isolated neutral H–S diatomic system, lowest electronic state found, head-on collision, by centre-of-mass energy
functional: scalar-relativistic LDA
remark: not checked against measurements
minimum internuclear distance at a collision energy of 1000 eV: 0.1177 angstrom
minimum internuclear distance at a collision energy of 3000 eV: 0.0543 angstrom